r2SCAN on HSE06 geometries run on low quartz (silicon dioxide), boron at the silicon position adjacent to magnesium at the silicon position, charge 0, spin 1/2, about C1 symmetry, nucleus: Si with 4 O at 1.60 to 1.61 Å, 3.59 Å from the atom with the most spin finished: ∫(ρ↑ − ρ↓) dV over the atom's Voronoi cell = 0.000 electrons